Simulation summary

## CuO in P42/mmc, +2.4% uniaxial strain along [001], other dimensions held
r²SCAN results
mean distance to the nearest neighbour: 1.953 Å
shortest distance from O to its first shell of neighbours: 1.953 Å
longest distance from O to its first shell of neighbours: 1.953 Å

## chalcopyrite LiGaSe2
rSCAN results
electron effective mass: 0.27 m_e

## cubic KLi2P in No. 225
PBEsol results
static dielectric constant: 19

## Zr4Zn3In in P4/mmm
PBEsol results
elastic constant C33: 142.7 GPa
elastic constant C44: 82.29 GPa
Poisson's ratio (Hill average): 0.321
longitudinal speed of sound in a polycrystal: 4.751 km/s
transverse speed of sound in a polycrystal: 2.441 km/s
elastic Debye temperature: 306.8 K